[DFT-r2SCAN] A15 Ta3Ge (space group Pm-3n): density = 14.95 g/cm³, mean distance to the nearest neighbour = 2.652 Å, lattice constant a = 5.152 Å, mean distance from Ta to its 14 nearest neighbours = 2.994 Å; vs measured: Ta3Ge (Fe3P type, I-4): density 14.83 g/cm³ (X-ray density, X-ray powder diffraction)
[DFT-r2SCAN] TiMo (space group Pmmm), 1 + 1 superlattice: density = 7.378 g/cm³, mean distance to the nearest neighbour = 2.577 Å, lattice constant a = 2.577 Å, lattice constant b = 4.603 Å, lattice constant c = 8.186 Å, mean distance from Ti to its 11 nearest neighbours = 2.855 Å
[DFT-r2SCAN] tetragonal MgAgAs (space group P4/nmm): density = 6.044 g/cm³, mean distance to the nearest neighbour = 2.713 Å, lattice constant a = 4.054 Å, lattice constant c = 6.923 Å, mean distance from As to its 9 nearest neighbours = 2.828 Å
[DFT-r2SCAN] GaInO2 (space group R-3m): density = 6.330 g/cm³, mean distance to the nearest neighbour = 2.076 Å, lattice constant a = 3.220 Å, lattice constant c = 18.97 Å, mean distance from In to its 6 nearest neighbours = 2.169 Å
[DFT-PBEsol] orthorhombic MgIrRuCoC (space group Pmmm), 1/1 SL: density = 10.63 g/cm³, mean distance to the nearest neighbour = 2.104 Å, lattice constant a = 3.752 Å, lattice constant b = 4.007 Å, lattice constant c = 4.037 Å, mean distance from Ru to its 2 nearest neighbours = 2.019 Å
[DFT-HSE06] rhombohedral Y2CSe (space group R3m): density = 5.560 g/cm³, mean distance to the nearest neighbour = 2.627 Å, lattice constant a = 3.721 Å, lattice constant c = 20.09 Å, mean distance from Se to its 6 nearest neighbours = 2.943 Å
[r²SCAN+D3(BJ)] monoclinic ordered Zr0.5Ti0.5S2 (space group C2/m): density = 3.534 g/cm³, mean distance to the nearest neighbour = 2.456 Å, lattice constant a = 13.05 Å, lattice constant b = 3.544 Å, lattice constant c = 6.141 Å, β of the conventional cell = 117.9 °
[DFT-PBEsol] tetragonal Fe3Pd2Pt2Ni (space group I4mm), 1/1 SL: density = 13.07 g/cm³, mean distance to the nearest neighbour = 2.629 Å, lattice constant a = 3.790 Å, lattice constant c = 14.68 Å, mean distance from Pd to its 12 nearest neighbours = 2.650 Å, mean distance from Pt to its 12 nearest neighbours = 2.653 Å
[DFT-HSE06] tetragonal B2AsP (space group P-4m2), 2/2 SL: density = 4.227 g/cm³, mean distance to the nearest neighbour = 2.001 Å, lattice constant a = 3.283 Å, lattice constant c = 9.297 Å, mean distance from P to its 4 nearest neighbours = 1.981 Å, mean distance from As to its 4 nearest neighbours = 2.042 Å
[DFT-HSE06] orthorhombic LiBaCaCuO4 (space group Pmm2), 2/2 SL: density = 4.814 g/cm³, mean distance to the nearest neighbour = 2.058 Å, lattice constant a = 3.442 Å, lattice constant b = 5.586 Å, lattice constant c = 11.19 Å, mean distance from Ca to its 8 nearest neighbours = 2.566 Å
[DFT-r2SCAN] hexagonal ordered Mg0.5Cd0.5Te (space group P-6m2), 4/4 SL: density = 5.933 g/cm³, mean distance to the nearest neighbour = 3.010 Å, lattice constant a = 4.259 Å, lattice constant c = 27.93 Å, mean distance from Mg to its 6 nearest neighbours = 2.991 Å, mean distance from Cd to its 6 nearest neighbours = 3.040 Å
[DFT-PBEsol] monoclinic lanthanum orthotantalate (space group P2/c): density = 7.835 g/cm³, mean distance to the nearest neighbour = 2.006 Å, lattice constant a = 5.299 Å, lattice constant b = 5.668 Å, lattice constant c = 5.458 Å, β of the conventional cell = 97.06 °
[DFT-r2SCAN] BaCa2Zn2CdIn (space group R3m), 1 + 1 superlattice: density = 4.559 g/cm³, mean distance to the nearest neighbour = 3.016 Å, lattice constant a = 4.788 Å, lattice constant c = 31.68 Å, mean distance from In to its 3 nearest neighbours = 2.764 Å, mean distance from Cd to its 3 nearest neighbours = 2.764 Å
[DFT-PBEsol] orthorhombic CrFeIr2 (space group Pmm2), 1/1 SL: density = 16.54 g/cm³, mean distance to the nearest neighbour = 2.529 Å, lattice constant a = 2.644 Å, lattice constant b = 4.127 Å, lattice constant c = 4.530 Å, mean distance from Cr to its 12 nearest neighbours = 2.591 Å
[DFT-r2SCAN] PtRhIn4 (space group P4/mmm), 1 + 1 superlattice: density = 9.716 g/cm³, mean distance to the nearest neighbour = 2.747 Å, lattice constant a = 4.505 Å, lattice constant c = 6.376 Å, mean distance from Rh to its 8 nearest neighbours = 2.741 Å, mean distance from Pt to its 8 nearest neighbours = 2.778 Å
[DFT-r2SCAN] MgCdScN (space group P2/m), 3 + 3 superlattice: density = 4.512 g/cm³, mean distance to the nearest neighbour = 2.424 Å, lattice constant a = 5.734 Å, lattice constant b = 9.991 Å, lattice constant c = 7.798 Å, β of the conventional cell = 104.7 °
[DFT-r2SCAN] tetragonal TaRhCu (space group I4mm): density = 13.15 g/cm³, mean distance to the nearest neighbour = 2.669 Å, lattice constant a = 3.275 Å, lattice constant c = 8.180 Å, mean distance from Cu to its 10 nearest neighbours = 2.702 Å
[DFT-r2SCAN] LaYRh2In4 (space group Amm2), 1 + 1 superlattice: density = 8.240 g/cm³, mean distance to the nearest neighbour = 2.766 Å, lattice constant a = 7.984 Å, lattice constant b = 4.453 Å, lattice constant c = 10.12 Å, mean distance from La to its nearest neighbour = 2.733 Å
[DFT-r2SCAN] tetragonal Ca2MoWO8 (space group I-4), 1/1 SL: density = 5.173 g/cm³, mean distance to the nearest neighbour = 1.899 Å, lattice constant a = 5.247 Å, lattice constant c = 11.38 Å, mean distance from W to its 4 nearest neighbours = 1.798 Å, mean distance from Mo to its 4 nearest neighbours = 1.781 Å
[DFT-r2SCAN] La2TeSO2 (space group Aem2), 2 + 2 superlattice: density = 6.040 g/cm³, mean distance to the nearest neighbour = 2.422 Å, lattice constant a = 6.174 Å, lattice constant b = 13.66 Å, lattice constant c = 6.121 Å, mean distance from S to its nearest neighbour = 2.438 Å
[DFT-r2SCAN] tetragonal SrCaMg2Cu4 (space group P4/mmm), 1/1 SL: density = 4.538 g/cm³, mean distance to the nearest neighbour = 2.740 Å, lattice constant a = 3.434 Å, lattice constant c = 13.35 Å, mean distance from Ca to its 14 nearest neighbours = 3.225 Å, mean distance from Sr to its 14 nearest neighbours = 3.345 Å
[DFT-r2SCAN] Cu2InAlS2TeSe (space group P1), 2 + 2 superlattice: density = 4.958 g/cm³, mean distance to the nearest neighbour = 2.367 Å, lattice constant a = 5.656 Å, lattice constant b = 5.663 Å, lattice constant c = 11.29 Å, mean distance from Se to its 4 nearest neighbours = 2.496 Å
[DFT-r2SCAN] orthorhombic YNi2SiGe (space group Pma2), 2/2 SL: density = 6.705 g/cm³, mean distance to the nearest neighbour = 2.455 Å, lattice constant a = 5.649 Å, lattice constant b = 9.500 Å, lattice constant c = 5.667 Å, mean distance from Ge to its 4 nearest neighbours = 2.372 Å
[DFT-r2SCAN] CaYPd4Si2P2 (space group P4mm), 1 + 1 superlattice: density = 6.647 g/cm³, mean distance to the nearest neighbour = 2.484 Å, lattice constant a = 4.104 Å, lattice constant c = 9.976 Å, mean distance from Ca to its 16 nearest neighbours = 3.177 Å, mean distance from Y to its 16 nearest neighbours = 3.163 Å
[DFT-PBEsol] tetragonal LaCoGeP (space group P4/nmm): density = 6.598 g/cm³, mean distance to the nearest neighbour = 2.482 Å, lattice constant a = 4.050 Å, lattice constant c = 9.251 Å, mean distance from Ge to its 5 nearest neighbours = 2.328 Å
[DFT-r2SCAN] orthorhombic NiRuAl3 (space group Cmme), 2/2 SL: density = 6.116 g/cm³, mean distance to the nearest neighbour = 2.475 Å, lattice constant a = 4.266 Å, lattice constant b = 14.34 Å, lattice constant c = 8.544 Å, mean distance from Ru to its 14 nearest neighbours = 2.744 Å
[DFT-HSE06] monoclinic CaMgTaN3 (space group C2): density = 5.708 g/cm³, mean distance to the nearest neighbour = 2.062 Å, lattice constant a = 9.986 Å, lattice constant b = 6.471 Å, lattice constant c = 5.820 Å, β of the conventional cell = 117.3 °
[DFT-r2SCAN] monoclinic La2Ni4InPb (space group P2/m), 2/2 SL: density = 8.725 g/cm³, mean distance to the nearest neighbour = 2.602 Å, lattice constant a = 7.257 Å, lattice constant b = 4.112 Å, lattice constant c = 10.64 Å, β of the conventional cell = 90.45 °
[r²SCAN+D3(BJ)] rhombohedral NbVSe4 (space group R3m), 2/2 SL: density = 6.027 g/cm³, mean distance to the nearest neighbour = 2.547 Å, lattice constant a = 3.427 Å, lattice constant c = 74.70 Å, mean distance from V to its 6 nearest neighbours = 2.505 Å, mean distance from Nb to its 6 nearest neighbours = 2.591 Å
[DFT-r2SCAN] TaW3 (space group Fm-3m): density = 18.65 g/cm³, mean distance to the nearest neighbour = 2.767 Å, lattice constant a = 6.390 Å, mean distance from W to its 8 nearest neighbours = 2.767 Å
[DFT-r2SCAN] Ti6AlSn (space group P-6m2), 1 + 1 superlattice: density = 5.205 g/cm³, mean distance to the nearest neighbour = 2.881 Å, lattice constant a = 5.826 Å, lattice constant c = 4.698 Å, mean distance from Al to its 12 nearest neighbours = 2.894 Å, mean distance from Sn to its 12 nearest neighbours = 2.902 Å
[DFT-r2SCAN] Ta3Ti3WIr5 (space group Cmm2), 1 + 1 superlattice: density = 16.33 g/cm³, mean distance to the nearest neighbour = 2.656 Å, lattice constant a = 4.243 Å, lattice constant b = 12.77 Å, lattice constant c = 6.872 Å, mean distance from Ti to its 14 nearest neighbours = 2.864 Å